First-principles data

Q: What does r²SCAN give for interstitial hydrogen adjacent to a vacant indium site (H_{i}–Vac_{In}) in bixbyite diindium trioxide (remark: the host may rearrange around v_In–H_i(+1))?
A: The transition level above valence band (+1/-2) is 0.88 eV.

Task: estimate the r²SCAN+rVV10 with HSE06 band edges result for a tellurium dopant on an antimony site (Te_{Sb}) in diantimony trisulfide [#12] (crystallographic site 4i, (x, y, z) = (0.01, 0, 0.29)).
Answer: transition level above valence band (+1/-1) 1.00 eV, transition level below conduction band (+1/-1) 0.76 eV, transition level above valence band (-1/-3) 1.24 eV and transition level below conduction band (-1/-3) 0.52 eV

Task: estimate the r²SCAN result for dilute-limit Sc incorporation in antiperovskite Mn3SnN [#221] (remark: it replaces Mn).
Answer: heat of solution at saturation 1.41 eV and change of volume 10.5 Å³ per solute atom

Q: What does r²SCAN+rVV10 with HSE06 band edges give for zinc on the selenium site (Zn_{Se}) in ordered Mg0.75Zn0.25Se [#215] (growth conditions giving the lowest defect formation energy) (remark: further charges may be stable)?
A: The formation energy with Fermi level in mid gap is 2.93 eV.

Task: estimate the HSE06 result for a random solid solution of Sn0.125Zr0.875O2 [#14].
Answer: calculated band gap 5.08 eV

Q: What does HSE06 give for nitrogen at a substitutional site adjacent to indium at a substitutional site (N_{Si}–In_{Si}) in diamond cubic elemental silicon?
A: The binding energy (positive if they attract) (In_Si(-1) + N_Si(+1) → In_Si–N_Si(0)) is 1.75 eV.

Q: What does HSE06 give for gallium on the indium site (Ga_{In}) in BiIn2GaS6 [#11] (site multiplicity 2, Wyckoff letter e, coordinates 0.24 0.25 0.78)?
A: The transition level above valence band (0/-1) is 2.70 eV and the transition level below conduction band (0/-1) is 0.02 eV.

Q: What does r²SCAN+U give for CaCrO3 [#62]?
A: The volume is 10.5 Å³/atom.